Simulation summary

When Ba2GaAl [R3m] is calculated with TM, the density of electronic states g(E) within roughly 0.2 eV on either side of the Fermi level is 0.684 states/eV per atom and the Fermi velocity averaged over the Fermi surface is 2.411 10⁵ m/s. When YCuP [P-62m] (same cell size and shape as YRuP) is calculated with DFT-HSE06, the calculated E_gap is 0.00 eV. When Si2SnGe [Cc] is calculated with DFT-HSE06, the cell volume per atom is 23.9 Å3/atom. When MgHgS2 [Cm] is calculated with DFT-PBEsol, the polycrystalline transverse sound velocity is 1.822 km/s and the θD from elastic constants is 212.5 K.